Computed values

## monoclinic HfO2 (P21/c), W on Hf's site, net spin 0 μB at charge +2 and 1 μB at charge +1
hybrid DFT (HSE06) results
remark: the host also self-traps holes; such values missed their lab check
luminescence band width at 0 K for capture of a hole by the defect with charge +1: 0.53 eV